Calculated properties

r2SCAN+rVV10 gives monoclinic C<sub>10</sub>H<sub>8</sub>N<sub>6</sub> (space group P2<sub>1</sub>/c, #14) a mean net atomic charge of C from Bader analysis of 0.66 e, a mean net atomic charge of H from Bader analysis of 0.13 e and a mean net atomic charge of N from Bader analysis of -1.28 e. DFT (r2SCAN) gives Sr2Cu4AgGe3 (space group P-4m2) a mean net atomic charge of Sr from Bader analysis of 1.39 e, a mean net atomic charge of Cu from Bader analysis of -0.21 e, a mean net atomic charge of Ag from Bader analysis of -0.30 e and a mean net atomic charge of Ge from Bader analysis of -0.54 e. DFT (r2SCAN) predicts that tetragonal RbNbO<sub>3</sub> (space group P4mm, #99) has a mean net atomic charge of Rb from Bader analysis of 0.86 e, a mean net atomic charge of Nb from Bader analysis of 2.78 e and a mean net atomic charge of O from Bader analysis of -1.21 e. DFT (r2SCAN) predicts that triclinic ordered Hf<sub>0.875</sub>Ti<sub>0.125</sub>O<sub>2</sub> (space group P1, #1) has a mean net atomic charge of Hf from Bader analysis of 2.74 e, a mean net atomic charge of Ti from Bader analysis of 2.36 e and a mean net atomic charge of O from Bader analysis of -1.34 e. r2SCAN+U+rVV10 predicts that C12H16I3KMnO15 (space group P1) has a mean net atomic charge of K from Bader analysis of 0.89 e, a mean net atomic charge of Mn from Bader analysis of 1.62 e, a mean net atomic charge of H from Bader analysis of 0.36 e, a mean net atomic charge of C from Bader analysis of 0.90 e, a mean net atomic charge of O from Bader analysis of -1.22 e and a mean net atomic charge of I from Bader analysis of -0.24 e. DFT (r2SCAN) gives cubic LiMnNiGe (space group F-43m, #216) a mean net atomic charge of Li from Bader analysis of 0.83 e, a mean net atomic charge of Mn from Bader analysis of 0.53 e, a mean net atomic charge of Ni from Bader analysis of -0.68 e and a mean net atomic charge of Ge from Bader analysis of -0.68 e. r2SCAN+rVV10 predicts that Tl2Mg3Br8 (space group C2/m) has a mean net atomic charge of Tl from Bader analysis of 0.72 e, a mean net atomic charge of Mg from Bader analysis of 1.71 e and a mean net atomic charge of Br from Bader analysis of -0.82 e. r2SCAN+rVV10 gives cubic Fr<sub>2</sub>KYAt<sub>6</sub> (space group Fm-3m, #225) a mean net atomic charge of Fr from Bader analysis of 0.86 e, a mean net atomic charge of K from Bader analysis of 0.78 e, a mean net atomic charge of Y from Bader analysis of 1.91 e and a mean net atomic charge of At from Bader analysis of -0.74 e. r2SCAN+rVV10 gives monoclinic Rb<sub>3</sub>Tl<sub>2</sub>PaSe<sub>6</sub> (space group C2/m, #12) a mean net atomic charge of Rb from Bader analysis of 0.79 e, a mean net atomic charge of Tl from Bader analysis of 0.67 e, a mean net atomic charge of Pa from Bader analysis of 2.17 e and a mean net atomic charge of Se from Bader analysis of -0.98 e. DFT (r2SCAN) gives monoclinic ErS<sub>2</sub> (space group P2<sub>1</sub>/c, #14) a mean net atomic charge of Er from Bader analysis of 1.97 e and a mean net atomic charge of S from Bader analysis of -0.99 e. r2SCAN+rVV10 gives orthorhombic Ag<sub>2</sub>InSnSe<sub>4</sub> (space group Pmn2<sub>1</sub>, #31) a mean net atomic charge of Ag from Bader analysis of 0.33 e, a mean net atomic charge of In from Bader analysis of 1.10 e, a mean net atomic charge of Sn from Bader analysis of 1.08 e and a mean net atomic charge of Se from Bader analysis of -0.71 e. DFT (r2SCAN) predicts that orthorhombic Mg<sub>2</sub>Ag<sub>5</sub>Zn (space group Pbam, #55) has a mean net atomic charge of Mg from Bader analysis of 1.57 e, a mean net atomic charge of Ag from Bader analysis of -0.63 e and a mean net atomic charge of Zn from Bader analysis of -0.02 e.